First-principles data

formula; symmetry; functional; remark; energy of formation [eV/atom]
tetragonal zircon BiVO4; I41/amd; DFT-LDA; doubtful: it includes the strain energy of another functional's geometry; -2.24